{"compound": "ZnCaOTe", "space_group": "P63mc", "method": "DD-r2SCANH", "calculated Eg (direct) [eV]": 2.957}
{"compound": "LuPo", "space_group": "Fm-3m", "method": "HSE", "calculated band gap [eV]": 0.00}
{"compound": "Al6N5Sb", "space_group": "R3", "method": "r2SCAN0", "calculated Eg (direct) [eV]": 3.288}
{"compound": "Ag4CuNiSn2", "space_group": "Pm", "system": "+1% uniaxial strain along [100]", "method": "PET-OMat-S (machine-learned potential)", "E_strained − E_unstrained [meV atom⁻¹]": 0.188, "stress along the uniaxial loading direction (positive for tension) [GPa]": 0.336}
{"compound": "AgRuF6", "space_group": "P-31c", "system": "at 10 GPa", "method": "r²SCAN", "CBM effective mass [m0]": 2.18}
{"compound": "FePdOTe", "space_group": "Pmmn", "system": "spins up-down-up-down", "method": "GGA-PBEsol", "N(E) within ~0.4 eV of EF [states/eV per atom]": 0.928, "maximum spin magnetic moment on a single atom [Bohr magnetons]": 2.707, "total energy with respect to the ferromagnetically initialised state [meV per Fe atom]": 134.3}
{"compound": "AgNCO", "space_group": "P-1", "method": "SOGGA", "remark": "doubtful: it includes the strain energy of another functional's geometry", "formation enthalpy [eV/atom]": 0.37}
{"compound": "Fe2CrCSn", "space_group": "P4/mmm", "method": "PET-OMat-S (machine-learned potential)", "incompressibility [GPa]": 131}
{"compound": "Co3NiSi8", "space_group": "Cmmm", "method": "GFN1-xTB (tight binding)", "average volume per atom [Å³ per atom]": 13.9}
{"compound": "ZnB2GeN4", "space_group": "I-42m", "method": "M11", "calculated band gap [eV]": 9.48}
{"compound": "MgSiO3 post-perovskite", "space_group": "Cmcm", "system": "+2.4% uniaxial strain along [100]", "method": "rigid-ion Morse (force field)", "E_strained − E_unstrained [meV atom⁻¹]": 5.966, "stress along the uniaxial loading direction (positive for tension) [GPa]": 8.888}
{"compound": "TiNb2WSe8", "space_group": "Pmm2", "method": "r2SCAN+rVV10", "N(E) within ~0.4 eV of EF [states/eV per atom]": 0.374, "DOS spin polarization near EF [%]": 14.08, "maximum spin magnetic moment on a single atom [Bohr magnetons]": 0.466}